1. Zn$_{2}$SnO$_{4}$ (Pbam): LAK (remark: doubtful) orientationally averaged effective hole mass (harmonic average) 2.346 m_0
2. KSrCO3F (P-6m2), +4.5% uniaxial strain along [0001], other dimensions held: PBE+D3(BJ)-ATM (remark: doubtful) orientationally averaged effective hole mass (harmonic average) 1.928 m_0
3. ordered Ge$_{0.25}$Si$_{0.75}$O$_{2}$ (C2/m), +2% biaxial strain in the (010) plane, other dimensions held: PBE orientationally averaged effective hole mass (harmonic average) 1.393 m_0, E(ε) − E(0) 9.487 meV per atom, mean biaxial stress (tension positive) 8.566 GPa
4. ordered InGa$_{0.5}$Al$_{0.5}$O$_{3}$ (P-6m2): PBEsol (remark: doubtful) orientationally averaged effective hole mass (harmonic average) 1.780 m_0
5. Zr$_{2}$PtNiSn$_{2}$ (R3m): PBE orientationally averaged effective hole mass (harmonic average) 0.586 m_0
6. ordered Mg$_{0.75}$Hg$_{0.25}$S$_{0.75}$Se$_{0.25}$ (Pm): PBE orientationally averaged effective hole mass (harmonic average) 0.438 m_0
7. Sr$_{3}$Zr$_{2}$TiO$_{9}$ (Cmmm), +2.25% shear strain between [010] and [100]: AM05 orientationally averaged effective hole mass (harmonic average) 1.380 m_0
8. K$_{2}$Sn$_{2}$Se$_{5}$ (C2/c): r2SCAN orientationally averaged effective hole mass (harmonic average) 1.022 m_0
9. SnSi$_{2}$O$_{6}$ (C2): r2SCAN (remark: doubtful) orientationally averaged effective hole mass (harmonic average) 3.073 m_0
10. Ba$_{2}$ZrPbO$_{6}$ (P4/mmm): PBE (remark: doubtful: the gap is so narrow that the bands may be inverted) orientationally averaged effective hole mass (harmonic average) 1.564 m_0
11. Al4Sb3P (P-43m), +3% uniaxial strain along [111]: PBEsol orientationally averaged effective hole mass (harmonic average) 0.189 m_0, E(ε) − E(0) 7.328 meV per atom, tension-positive uniaxial stress 2.959 GPa
12. ScPbPI$_{2}$ (P-6m2): rVV10 orientationally averaged effective hole mass (harmonic average) 0.659 m_0
13. SiO2 (P6222): r2SCAN (remark: doubtful) orientationally averaged effective hole mass (harmonic average) 2.765 m_0
14. Ba2ScNbO6 (P4/mmm), -1% biaxial strain in the (001) plane: PBEsol (remark: doubtful) orientationally averaged effective hole mass (harmonic average) 1.616 m_0
15. PbZn3Se2Te2 (Cm): PW91 orientationally averaged effective hole mass (harmonic average) 0.576 m_0
16. YAuTi$_{2}$O$_{6}$ (Pmn2$_{1}$): PW91 orientationally averaged effective hole mass (harmonic average) 3.394 m_0
17. 14H-SiC, +1.6% uniaxial strain along [1-100]: PBEsol orientationally averaged effective hole mass (harmonic average) 0.689 m_0, E(ε) − E(0) 3.733 meV per atom, tension-positive uniaxial stress 7.269 GPa [measured: unstrained SiC (phase not stated): hole mass 1 m_e]
18. NaCdHBr$_{2}$ (Pmmm), on the lattice of NaZnHBr2: PBEsol+D3(BJ) orientationally averaged effective hole mass (harmonic average) 0.695 m_0
19. HgBe$_{3}$S$_{2}$Se$_{2}$ (P3m1): PBEsol orientationally averaged effective hole mass (harmonic average) 0.644 m_0, modulus of rigidity (Hill average) 39.92 GPa, Hill-averaged Young's modulus 101.6 GPa, c$_{11}$ 119.6 GPa, c$_{12}$ 45.96 GPa
20. rutile TiO$_{2}$ (P4$_{2}$/mnm), +3% shear strain between [001] and [100]: r2SCAN orientationally averaged effective hole mass (harmonic average) 2.636 m_0, E(ε) − E(0) 3.777 meV per atom, τ$_{shear}$ 3.853 GPa [measured: unstrained TiO2 (anatase, I41/amd): hole mass 0.8 m_e (298 K)]
21. ordered CuAl$_{0.5}$Ga$_{0.5}$O$_{2}$ (P-3m1): r2SCAN (remark: doubtful) orientationally averaged effective hole mass (harmonic average) 4.179 m_0
22. YTaO4 (P21), +2.25% shear strain between [001] and [010]: PBE orientationally averaged effective hole mass (harmonic average) 1.873 m_0
23. ordered Hf$_{0.25}$Zr$_{0.5}$Ti$_{0.25}$O$_{2}$ (Pm), +2.4% biaxial strain in the (001) plane, other dimensions held: PBEsol (remark: doubtful) orientationally averaged effective hole mass (harmonic average) 1.727 m_0
24. MgZnHf2O6 (R3), -2.4% biaxial strain in the (0001) plane, other dimensions held: PBEsol (remark: doubtful) orientationally averaged effective hole mass (harmonic average) 2.377 m_0